Simulation summary

At the DFT (r2SCAN) level, AuHg in P63/mmc shows a theoretical density of 14.38 g/cm³, an energy relative to the most stable decomposition products of -16 meV atom⁻¹, a cohesive energy Ec of 1.97 eV per atom and a DOS at the Fermi level of 0.22 per eV per atom.